Simulation summary

[DD-PBE0 on HSE06 geometries] wurtzite GaN (P63mc), Mn on Ga's site next to interstitial F, charge +2, spin 1/2, about Cs symmetry, nucleus: Ga with 4 N at 1.93 to 2.00 Å, 3.21 Å from the atom with the most spin, mean of 2 alike (remark: may be spin-contaminated): ⁶⁹Ga quadrupole coupling constant = 19.6 MHz, local spin population from Voronoi analysis = 0.004 electrons
[PBEsol on HSE06 geometries] monoclinic gallium(III) oxide, Ca–Al defect pair (Ca_Ga–Al_Ga), charge +1, spin 1, on the Ga site with 6 O at a mean 2.00 Å and the Ga site with 6 O at a mean 2.00 Å, about C1 symmetry, nucleus: Ga with 4 O at 1.80 to 1.92 Å, 3.86 Å from the atom with the most spin: ⁶⁹Ga quadrupole coupling constant = 29.6 MHz, local spin population from Voronoi analysis = -0.003 electrons